Simulation summary

We ran DD-PBE0 on HSE06 geometries on Ni on Ge's site in rutile GeO2 (space group P42/mnm) (charge -2, spin 1, about D2h symmetry, nucleus: Ge with 6 O at 1.81 to 1.96 Å, 3.39 Å from the atom with the most spin, mean of 4 alike) and found that its e²qQ/h of ⁷³Ge is -12.4 MHz and its net spin within the atom's Voronoi cell is 0.002 electrons.